First-principles data

Within r2SCAN, PuNi (Cmcm) is found to have a states at Fermi level with spin-orbit coupling of 1.64 per eV per atom.